{"compound": "CsAsH (010)", "space_group": "C2/m", "system": "film thickness 11.3 Å", "method": "r2SCAN+D3(BJ)+SOC", "remark": "doubtful: it includes the strain energy of another functional's geometry", "surface energy [J/m2]": 0.42}
{"compound": "Fe-Pt compound FePt2", "space_group": "I41/amd", "system": "(001) face, film thickness 17.2 Å", "method": "DFT-HSE06", "remark": "doubtful: it includes the strain energy of another functional's geometry", "surface energy [J/m2]": 2.12}
{"compound": "Co-Ni-Cu compound Co3NiCu3", "space_group": "R3m", "system": "(11-20) face, film thickness 3.7 Å", "method": "EAM (force field)", "surface energy [J/m2]": 2.04}
{"compound": "Ag-In compound Ag8In", "space_group": "I4/mmm", "system": "(001) face, film thickness 6.2 Å", "method": "PET-OMat-S (machine-learned potential)", "surface energy [J/m2]": 0.79}
{"compound": "YScCu", "space_group": "I4mm", "system": "(110) surface, 7.0 Å film", "method": "PET-OMat-S (machine-learned potential)", "surface energy [J/m2]": 0.88}
{"compound": "Ba2Ir3O8", "space_group": "C2/m", "system": "(110) surface, 5.6 Å film", "method": "MACE-MPA-0 (machine-learned potential)", "surface energy [J/m2]": 0.68}
{"compound": "Co-Au-Cu-Sn compound Co2AuCuSn4", "space_group": "P-3m1", "system": "(10-10) face, film thickness 10.5 Å", "method": "optB88-vdW", "remark": "doubtful: it includes the strain energy of another functional's geometry", "surface energy [J/m2]": 1.00}
{"compound": "RuOsTe4 (ruthenium osmium telluride)", "space_group": "P2/m", "system": "(110) face, film thickness 6.4 Å", "method": "PET-OMAD-S (machine-learned potential)", "surface energy [J/m2]": 0.66}
{"compound": "Ti-W-Ir compound Ti3WIr2", "space_group": "P4/mmm", "system": "(110) face, film thickness 8.8 Å", "method": "rev-vdW-DF2", "remark": "doubtful: it includes the strain energy of another functional's geometry", "surface energy [J/m2]": 2.55}
{"compound": "V-Mo compound VMo3", "space_group": "Fm-3m", "system": "(110) face, film thickness 8.7 Å", "method": "DFT-r2SCAN", "surface energy [J/m2]": 3.03}
{"compound": "nickel diantimonide (NiSb2)", "space_group": "Pa-3", "system": "(001) face, film thickness 6.2 Å", "method": "HSE12s", "remark": "doubtful: it includes the strain energy of another functional's geometry", "surface energy [J/m2]": 0.52}
{"compound": "CsCl-type ScAg (110)", "system": "film thickness 12.0 Å", "method": "DFT-r2SCAN", "surface energy [J/m2]": 1.25}
{"compound": "ZrSnO4 (zirconium tin oxide)", "space_group": "C2/c", "system": "(001) face, film thickness 3.8 Å", "method": "DFT-HSE06", "surface energy [J/m2]": 0.91}
{"compound": "La2Rh3Ge (lanthanum rhodium germanide)", "space_group": "P63/mmc", "system": "(10-10) face, film thickness 14.6 Å", "method": "DFT-HSE06", "remark": "doubtful: it includes the strain energy of another functional's geometry", "surface energy [J/m2]": 1.21}
{"compound": "In3GaP4 (indium gallium phosphide)", "space_group": "I-42m", "system": "(100) face, film thickness 8.7 Å", "method": "DFT-PBEsol", "surface energy [J/m2]": 1.00}
{"compound": "Ta-Mo compound Ta2Mo5", "space_group": "R-3m", "system": "(10-11) face, film thickness 3.8 Å", "method": "DFT-r2SCAN", "surface energy [J/m2]": 3.22}
{"compound": "Y2GeAs", "space_group": "Cmcm", "system": "(001) surface, 6.0 Å film", "method": "DFT-r2SCAN", "surface energy [J/m2]": 1.33}
{"compound": "ZrPt7Ge2 (zirconium platinum germanide)", "space_group": "I4/mmm", "system": "(100) face, film thickness 4.0 Å", "method": "DFT-HSE06", "remark": "doubtful: it includes the strain energy of another functional's geometry", "surface energy [J/m2]": 1.87}
{"compound": "MgY3Pd2CuAl2 (010)", "space_group": "Amm2", "system": "film thickness 18.5 Å", "method": "vdW-DF-C09", "remark": "doubtful: it includes the strain energy of another functional's geometry", "surface energy [J/m2]": 1.80}
{"compound": "SrNiSi (strontium nickel silicide)", "space_group": "P213", "system": "(110) face, film thickness 8.8 Å", "method": "SevenNet-0 (machine-learned potential)", "surface energy [J/m2]": 0.74}
{"compound": "Y6CSe3S2 (010)", "space_group": "C2/m", "system": "film thickness 11.6 Å", "method": "PET-OMat-S (machine-learned potential)", "surface energy [J/m2]": 0.72}
{"compound": "Pb4Cd2Se5Te (10-10)", "space_group": "P-3m1", "system": "film thickness 7.4 Å", "method": "DFT-r2SCAN", "surface energy [J/m2]": 0.40}
{"compound": "BaMg2As2 (barium magnesium arsenide)", "space_group": "I4/mmm", "system": "(100) face, film thickness 12.9 Å", "method": "DFT-PBEsol", "surface energy [J/m2]": 0.95}
{"compound": "Co2Ag3Cu", "space_group": "P3m1", "system": "(11-20) surface, 8.1 Å film", "method": "EAM (force field)", "surface energy [J/m2]": 1.23}
{"compound": "ZrRhAs", "space_group": "F-43m", "system": "(110) surface, 10.7 Å film", "method": "PET-OMat-S (machine-learned potential)", "surface energy [J/m2]": 1.56}
{"compound": "Ru2IrSi3 (ruthenium iridium silicide)", "space_group": "P4/mmm", "system": "(110) face, film thickness 6.3 Å", "method": "TM", "remark": "doubtful: it includes the strain energy of another functional's geometry", "surface energy [J/m2]": 1.66}
{"compound": "MgCuP", "space_group": "F-43m", "system": "(110) surface, 8.2 Å film", "method": "optB88-vdW", "remark": "doubtful: it includes the strain energy of another functional's geometry", "surface energy [J/m2]": 0.96}
{"compound": "V-W-Mo compound V3W3Mo2", "space_group": "Immm", "system": "(100) face, film thickness 7.7 Å", "method": "r2SCAN+rVV10+SOC", "surface energy [J/m2]": 3.96}
{"compound": "In2GaNSb2 (11-20)", "space_group": "P3m1", "system": "film thickness 4.1 Å", "method": "DFT-r2SCAN", "surface energy [J/m2]": 0.19}
{"compound": "Ta-Ag compound Ta3Ag2", "space_group": "I4/mmm", "system": "(110) face, film thickness 4.7 Å", "method": "DFT-HSE06", "remark": "doubtful: it includes the strain energy of another functional's geometry", "surface energy [J/m2]": 1.88}
{"compound": "ZrNiB4", "space_group": "Cmmm", "system": "(010) surface, 9.1 Å film", "method": "DFT-r2SCAN", "surface energy [J/m2]": 2.67}
{"compound": "MgLu2Ge2 (magnesium lutetium germanide)", "space_group": "P4/mbm", "system": "(100) face, film thickness 10.6 Å", "method": "DFT-r2SCAN", "surface energy [J/m2]": 1.52}